With r²SCAN, we obtain for CrHf₃S₆ (space group #148) a Bader partial charge averaged over Cr sites of 1.18 e, a Bader partial charge averaged over Hf sites of 2.08 e and a Bader partial charge averaged over S sites of -1.23 e.
Calculations on Tb₂TeS₂ (space group #71) with r²SCAN+rVV10 yield a volume per atom of 30.1 A^3/atom.